Computed values

Formula, Symmetry, System, Method, Remark, Calculated E_gap (HOMO-LUMO) [eV]
K3Ni2F7, I4/mmm, "neutral F vacancy (site 2 of 3), 24-atom cell", r2SCAN, not the ground state, 0.349
monoclinic Ge5Si, "P21, No. 4", "neutral Ge vacancy (site 4 of 5), supercell size: 24 atoms", HSE06, -, 0.000